Calculations on a Pca2_1 Hf0.5Zr0.5O2(111) ferroelectric capacitor with Ir(111) electrodes under short-circuit boundary conditions (6 cation planes thick, ordered alloy, fcc Ir strained to fit the film, abrupt single-domain model, polarization counted from cubic fluorite, polarized from bottom to top, with one O vacancy just under cation plane 2 from the bottom (by its place in the cubic fluorite), on a site that is threefold in the bulk, one per 45 Å², neutral cell) with PBEsol on r2SCAN+rVV10 geometries (remark: not checked against measurements; includes a local reversal of the film's polarization; the defect may be spread over several sites) yield an uncorrected vacancy formation energy referenced to O2 at 0 K of 4.26 eV. With PBEsol on r2SCAN+rVV10 geometries, we obtain for a shorted MIM capacitor with a wurtzite Al0.67Sc0.33N(0001) dielectric and Pt(111) electrodes (8 cation planes thick, ordered alloy with zigzag chains of the rarer cation, fcc Pt strained to fit the film, abrupt single-domain model, polarized from bottom to top, with one N vacancy in the outermost layer at the top interface, one per 55 Å², neutral cell) (remark: not checked against measurements) an uncorrected vacancy formation energy referenced to N2 at 0 K of 1.79 eV.